Computed values

Crystal  Space group  Case  Method  Remark  Result
La3O4At  P4/mmm, tetragonal  point defect Se_O, 1 in 16  DFT-r2SCAN  -  cell length c 10.04 Å; mean distance between the dopant and its 4 nearest neighbours 2.781 Å; volume change per atom 4.584 %
CuBS2  I-42d  Re substituting for Cu, 25% Re  DFT-r2SCAN  -  cell length c 8.854 Å; mean distance between the dopant and its 4 nearest neighbours 2.277 Å; volume change per atom 0.403 %
NBT  P4mm, tetragonal  point defect Sn_Bi, 1 in 4  DFT-r2SCAN  doubtful  cell length c 4.419 Å
CdTlN3O6  R3, rhombohedral  point defect Se_O (site 1 of 2), 16.7% Se  DFT-HSE06  -  cell length c 9.874 Å; volume change per atom 19.56 %